Calculated properties

1. Sr2Ca4La [P3m1], neutral Sr on the La site (SrLa), 28-atom cell: HSE06 near-Fermi-level density of states (DOS, window half-width ≈ 0.4 eV) 1.074 states/eV per atom
2. 1T-palladium ditelluride, Au dopant on a Pd site (AuPd), 1 in 9: PBEsol near-Fermi-level density of states (DOS, window half-width ≈ 0.4 eV) 0.470 states/eV per atom
3. Ge7Si5C2 [R3m]: LDA near-Fermi-level density of states (DOS, window half-width ≈ 0.4 eV) 0.110 states/eV per atom
4. Ca5NbN4F2 [Amm2]: LDA near-Fermi-level density of states (DOS, window half-width ≈ 0.4 eV) 0.205 states/eV per atom